First-principles data

r²SCAN run on CuMg2Ba2P3 in No. 194 finished: occupation n_5p per Ba atom = 6.0, centroid of the occupied Ba 5p PDOS (E_VBM = 0) = -13.51 eV, occupation n_3d per Cu atom = 9.8, centroid of the occupied Cu 3d PDOS (E_VBM = 0) = -2.74 eV, occupation n_3p per P atom = 4.9, centroid of the occupied P 3p PDOS (E_VBM = 0) = -2.32 eV
r2SCAN+rVV10 run on PbAs2I8 in No. 2 finished: occupation n_6s per Pb atom = 2.0, centroid of the occupied Pb 6s PDOS (E_VBM = 0) = -6.86 eV, occupation n_6p per Pb atom = 1.6, occupation n_4s per As atom = 1.9, centroid of the occupied As 4s PDOS (E_VBM = 0) = -10.51 eV, occupation n_4p per As atom = 2.8
r²SCAN run on IrLu2Ba3O9 in No. 164 finished: occupation n_5d per Ir atom = 6.0, centroid of the occupied Ir 5d PDOS (E_VBM = 0) = -4.98 eV, occupation n_2p per O atom = 5.0, centroid of the occupied O 2p PDOS (E_VBM = 0) = -2.18 eV
r2SCAN+U run on WCuLi4O6 in No. 5 finished: occupation n_3d per Cu atom = 9.2, centroid of the occupied Cu 3d PDOS (E_VBM = 0) = -3.65 eV, occupation n_5d per W atom = 3.0, centroid of the occupied W 5d PDOS (E_VBM = 0) = -5.12 eV, occupation n_2p per O atom = 5.1, centroid of the occupied O 2p PDOS (E_VBM = 0) = -3.03 eV
r2SCAN+rVV10 run on InPb5Br11 in No. 12 finished: occupation n_6s per Pb atom = 2.0, centroid of the occupied Pb 6s PDOS (E_VBM = 0) = -6.57 eV, occupation n_6p per Pb atom = 1.4, occupation n_5s per In atom = 2.0, centroid of the occupied In 5s PDOS (E_VBM = 0) = -2.62 eV, occupation n_5p per In atom = 0.7
r2SCAN+rVV10 run on MnCrTe4 in P2/m finished: occupation n_5p per Te atom = 4.4, occupied Te 5p band centre relative to EF = -2.74 eV
r2SCAN+rVV10 run on C36H34O4 in No. 2 finished: occupation n_2p per C atom = 2.8, centroid of the occupied C 2p PDOS (E_VBM = 0) = -5.46 eV, occupation n_1s per H atom = 0.7, centroid of the occupied H 1s PDOS (E_VBM = 0) = -6.03 eV, occupation n_2p per O atom = 4.3, centroid of the occupied O 2p PDOS (E_VBM = 0) = -5.10 eV
r2SCAN+rVV10 run on In(TeO3)Cl in P21/c finished: occupation n_5p per Te atom = 1.9, centroid of the occupied Te 5p PDOS (E_VBM = 0) = -4.15 eV, occupation n_3p per Cl atom = 5.4, centroid of the occupied Cl 3p PDOS (E_VBM = 0) = -1.92 eV, occupation n_2p per O atom = 5.0, centroid of the occupied O 2p PDOS (E_VBM = 0) = -2.64 eV
r²SCAN run on topaz-type Al2GeO4F2 finished: occupation n_3p per Al atom = 0.6, centroid of the occupied Al 3p PDOS (E_VBM = 0) = -4.19 eV, occupation n_4s per Ge atom = 0.6, centroid of the occupied Ge 4s PDOS (E_VBM = 0) = -7.37 eV, occupation n_4p per Ge atom = 1.0, centroid of the occupied Ge 4p PDOS (E_VBM = 0) = -4.17 eV
r²SCAN run on Co2Mg2Si in No. 127 finished: occupation n_3d per Co atom = 8.1, occupied Co 3d band centre relative to EF = -2.36 eV, occupation n_3p per Si atom = 3.5, occupied Si 3p band centre relative to EF = -4.21 eV
r²SCAN run on Y2TiIr4P3 in P-4m2 finished: occupation n_3p per P atom = 3.6, occupied P 3p band centre relative to EF = -5.42 eV
r²SCAN run on AlSc2Ge in No. 11 finished: occupation n_3d per Sc atom = 1.8, occupied Sc 3d band centre relative to EF = -1.45 eV, occupation n_3p per Al atom = 2.5, occupied Al 3p band centre relative to EF = -2.37 eV, occupation n_4s per Ge atom = 1.3, occupied Ge 4s band centre relative to EF = -8.87 eV